First-principles data

[ωB97M-V//ωB97X-D3(BJ)] gaseous Ru(vtms)(CO)2, name: dicarbonyl(vinyltrimethylsilane)ruthenium (remark: not checked against measurements): adiabatic electron affinity (EA_a) = 1.55 eV
[r2SCAN-D4//ωB97X-D3(BJ)] gaseous CrCp, name: (cyclopentadienyl)chromium: adiabatic electron affinity (EA_a) = 1.11 eV
[CCSD(T)//ωB97X-D3(BJ)] gaseous ZrF4(NCMe), name: (acetonitrile)tetrafluorozirconium (remark: not checked against measurements; the ion may have a lower form): AEA (anion rearranges) = 0.64 eV
[CCSD(T)//ωB97X-D3(BJ)] gaseous Mg(EtCp)(OH), name: (ethylcyclopentadienyl)(hydroxo)magnesium (remark: not checked against measurements; the ion is at best metastable): adiabatic electron affinity (EA_a) = 0.08 eV, vertical photodetachment energy of the anion = 0.70 eV
[PBE0-D3(BJ)//ωB97X-D3(BJ)] gaseous Cr(CO)6, name: hexacarbonylchromium: adiabatic electron affinity (EA_a) = 0.58 eV
[PBE0-D3(BJ)//ωB97X-D3(BJ)] gaseous VO, name: vanadium monoxide: adiabatic electron affinity (EA_a) = 0.93 eV
[PBE0-D3(BJ)//ωB97X-D3(BJ)] gaseous MoCp(CO)2, name: dicarbonyl(cyclopentadienyl)molybdenum: adiabatic electron affinity (EA_a) = 1.58 eV
[CCSD(T)//ωB97X-D3(BJ)] gaseous Mg(EtCp)(NH2), name: amido(ethylcyclopentadienyl)magnesium (remark: not checked against measurements; the ion is at best metastable): adiabatic electron affinity (EA_a) = 0.00 eV, vertical photodetachment energy of the anion = 0.58 eV
[CCSD(T)//ωB97X-D3(BJ)] gaseous TiCl3(NSi2H6), name: trichloro(disilylamido)titanium (remark: not checked against measurements; a large triples correction): adiabatic electron affinity (EA_a) = 2.40 eV, vertical photodetachment energy of the anion = 2.90 eV
[ωB97M-V//ωB97X-D3(BJ)] gaseous Y(OH)(OEt), name: ethoxo(hydroxo)yttrium (remark: not checked against measurements): adiabatic electron affinity (EA_a) = 0.78 eV
[ωB97M-V//ωB97X-D3(BJ)] gaseous ZrF3(PH3), name: trifluoro(phosphine)zirconium (remark: not checked against measurements): adiabatic electron affinity for forming the anion as weakly bound fragments = 0.77 eV
[ωB97M-V//ωB97X-D3(BJ)] gaseous Hf(NMe2)2(NSi2H6), name: bis(dimethylamido)(disilylamido)hafnium (remark: not checked against measurements): adiabatic electron affinity (EA_a) = 0.59 eV
[PBE0-D3(BJ)//ωB97X-D3(BJ)] gaseous Cu(Me-amd)2, name: bis(N,N'-dimethylacetamidinato)copper (remark: not checked against measurements; the double hybrid and the other functionals disagree): AEA (anion rearranges) = 1.70 eV
[PBE0-D3(BJ)//ωB97X-D3(BJ)] gaseous BCl(AsH3), name: (arsine)chloroboron (remark: not checked against measurements; the neutral has a lower form; this method's vertical and adiabatic electronic energies are in an impossible order, so at least one is poor): AEA (anion rearranges) = 3.41 eV
[ωB97M-V//ωB97X-D3(BJ)] gaseous CoCp(CO)(NMe3), name: carbonyl(cyclopentadienyl)(trimethylamine)cobalt (remark: not checked against measurements; a ground state's spin is unsure; spin-contaminated): adiabatic electron affinity for forming the anion as weakly bound fragments = 0.41 eV
[ωB97M-V//ωB97X-D3(BJ)] gaseous Mn(NH2)(CO)3, name: amidotricarbonylmanganese (remark: not checked against measurements; the double hybrid and the other functionals disagree): adiabatic electron affinity (EA_a) = 1.42 eV, vertical photodetachment energy of the anion = 1.79 eV
[ωB97M-V//ωB97X-D3(BJ)] gaseous NbCl3(NHtBu), name: (tert-butylamido)trichloroniobium (remark: not checked against measurements): adiabatic electron affinity (EA_a) = 1.83 eV
[ωB97M-V//ωB97X-D3(BJ)] gaseous CoCp(CO)(NCMe), name: (acetonitrile)(carbonyl)(cyclopentadienyl)cobalt (remark: not checked against measurements; the double hybrid and the other functionals disagree; a ground state's spin is unsure; the ion may have a lower form; spin-contaminated): adiabatic electron affinity for forming the anion as weakly bound fragments = 0.96 eV
[B2GP-PLYP-D3(BJ)//ωB97X-D3(BJ)] gaseous AlMe2(iPr-amd), name: (N,N'-diisopropylacetamidinato)dimethylaluminium (remark: not checked against measurements; the ion is at best metastable; a dipole-bound anion wouldn't show in this basis): adiabatic electron affinity (EA_a) = -0.69 eV